DFT results

| Crystal | Case | Method | Remark | Shortest C_ads–Ti_surf bond distance [Å] |
|---|---|---|---|---|
| CO on the clean TiN(111) surface, Ti-terminated | molecular adsorption, coverage 1.08 nm⁻² | RPBE | the slab's magnetism is unchecked | 1.98 |